{"compound": "Mg4In4Sn", "space_group": "I4/mmm", "system": "(001) surface, 4.4 Å film", "method": "HSEsol", "mean density of states in a window of roughly ±0.2 eV centred on EF [states/eV per atom]": 0.443}